Simulation summary

We ran DD-r2SCAN on the Sc-H pair (Sc_Si–H_i) in 4H-silicon carbide (minimum-energy configuration at every charge state) (remark: not checked against measurements) and found that its relaxation volume of the defect with charge -2, electron chemical potential at the VBM is 12.7 Å^3, its defect relaxation volume in charge state -2 at EF = E_CBM is 11.7 Å^3, its change in formation energy per unit tensile biaxial strain in the (001) plane for charge state -2 with the Fermi level at the valence band maximum is -311 meV/%, its lowest slope of formation energy vs. tensile strain among defect orientations, uniaxial stress along [100], charge -2, Fermi level at the valence band maximum is -126 meV/% and its max. dE_f/dε over orientations (uniaxial stress ∥ [100], tensile ε > 0, q = -2, EF = E_VBM) is -120 meV/%.